Calculated properties

According to transition-state theory on rev-vdW-DF2//r2SCAN+rVV10, the reaction O-H* + SiCl4 + NH3 → O-SiCl3* + NH3·HCl (first ligand exchange) on α-cristobalite SiO2(101) with a single-silanol density of 4.9 nm⁻² (cell area 1.63 nm²) (remark: r2SCAN+rVV10 missed its lab check on barriers) has a log10 of the rate constant (s⁻¹) for reaction from the adsorbed state at 100 °C of 6.4, a log10 of the rate constant (s⁻¹) for reaction from the adsorbed state at 200 °C of 7.4, a log10 of the rate constant (s⁻¹) for reaction from the adsorbed state at 300 °C of 8.0 and a log10 of the rate constant (s⁻¹) for reaction from the adsorbed state at 400 °C of 8.4.

At the transition-state theory on rev-vdW-DF2//r2SCAN+rVV10 level, the reaction AsH* → As* + H* (decomposition of an adsorbed fragment; the group's H moves to a surface Si atom that is two bonds from its site) bridging the two atoms of one dimer (Si and Si) on clean Si(001)-(2×1) apart from the reaction site (2.36 nm² supercell) (remark: r2SCAN+rVV10 missed its lab check on barriers; a spin crossing wasn't calculated; the path was followed in a higher electronic state) shows a log10(k/s⁻¹) at 400 °C of 8.7, a log10(k/s⁻¹) at 600 °C of 9.6, a log10(k/s⁻¹) at 800 °C of 10.2 and a log10(k/s⁻¹) at 1000 °C of 10.6.